DFT results

compound & symmetry & case & theory & result \\
\hline
orthorhombic Hf₄Zr₃Mn & Pmm2 & - & BLYP & net moment 0.42 μB/atom \\
MoWRu4Co2 & P-6m2 & +2% biaxial strain in the (0001) plane, other dimensions held & PET-OMat-S (machine-learned potential) & energy relative to the unstrained cell 17.02 meV/atom; mean in-plane stress, positive in tension 9.532 GPa \\
orthorhombic AuAlSe₂ & Pmn2₁ & under uniaxial strain of -2.4% in the [100] direction & PBE+D3(BJ) & lattice constant a 3.833 Å; lattice constant b 10.95 Å; lattice constant c 4.436 Å; density 6.815 g/cm³; mean distance to the nearest neighbour 2.440 Å; shortest distance from Se to its first shell of neighbours 2.363 Å \\
SbTaAs2Cl2 & P3m1 & at 4 GPa & LDA & density of states within about 0.2 eV of the Fermi level 0.745 states/eV per atom \\
Sn5C4Ge & Imm2 & - & PET-MAD-S 1.6 (machine-learned potential) & energy of formation 0.70 eV/atom \\
orthorhombic HfTiSi₂ & Cmmm & - & GGA-PBEsol & lattice constant a 3.746 Å; lattice constant b 4.403 Å; lattice constant c 7.571 Å; density 7.514 g/cm³; mean distance to the nearest neighbour 2.629 Å \\
cubic FeRu & Pm3̄m & - & r²SCAN & net moment 0.00 μB/atom \\
rhombohedral ZrRuN₂ & R3̄m & +2.4% shear deformation between [0001] and [11̄00] & GGA-PBEsol & mean distance to the nearest neighbour 2.153 Å; shortest distance from Ru to its first shell of neighbours 2.129 Å; longest distance from Ru to its first shell of neighbours 2.159 Å \\
tetragonal BaAl₄Si₃ & P4/mmm & cell parameters taken from BaMg₄Si₃ & SevenNet-l3i5 (machine-learned potential) & bulk modulus 22 GPa \\
PbCdGeS4 & I-4 & -1.2% biaxial strain in the (001) plane & PET-OMat-S (machine-learned potential) & volume 29.6 Å³/atom \\
rhombohedral LiAgTa₂O₆ & R3 & - & GGA-PBE & energy of formation -2.41 eV/atom \\
orthorhombic ScVNb₂O₈ & C222 & - & r²SCAN & density of states within about 0.4 eV of the Fermi level 0.218 states/eV per atom; spin polarisation near the Fermi level 85.11 %; largest spin moment on one atom 1.715 μB \\